| formula | case | theory | remark | result |
|---|---|---|---|---|
| bare Cu(111) | reaction Ta(NtBu)(NMe2)3 → C10H26N4Ta* + H* (by C-H scission; Ta(NtBu)(NMe2)3 = (tert-butylimido)tris(dimethylamido)tantalum) at a full inhibitor layer of butanethiol (bound by BuSH → C4H9S* + ½ H2; 6.1 per nm²), less one molecule per cell,, 1.48 nm² cell | rev-vdW-DF2//r2SCAN+rVV10 | not checked against measurements; a surface atom is drawn up, over an unknown barrier; an unconfirmed saddle; its electronic state is in doubt | apparent barrier (transition state vs. separated reactants) 2.29 eV; activation barrier relative to the adsorbed state 2.88 eV; ΔETS, inhibited minus uninhibited surface, each at its best site 2.73 eV |
| amorphous HfO2 with 6.7 OH/nm² | reaction O-[C3H9Si]* + InMe3 → O-InMe2* + [C3H9Si]Me (InMe3 = trimethylindium) at a full inhibitor layer of (dimethylamino)trimethylsilane (bound by SiMe3(NMe2) + H* → SiC3H9* + C2H7N; 2.5 per nm²), less one molecule per cell,, 1.19 nm² of surface per supercell | r2SCAN+rVV10 | not checked against measurements; one patch of a glass that a learned potential made | apparent barrier (transition state vs. separated reactants) 1.15 eV; activation barrier relative to the adsorbed state 2.40 eV; reaction energy from the separated reactants to the adsorbed products -0.31 eV; E(separated products) − E(separated reactants) 0.18 eV |